Computed values

[r2SCAN+U] Zn2FeScO5 (P63/mmc): volumetric mass density = 4.87 g/cm³, energy relative to competing phases = 160 meV/atom
[r2SCAN+rVV10] Au2VSb (P-1): volumetric mass density = 12.24 g/cm³, energy relative to competing phases = 67 meV/atom, E_coh per atom = 3.92 eV per atom, electronic density of states at the Fermi level N(E_F) = 0.44 per eV per atom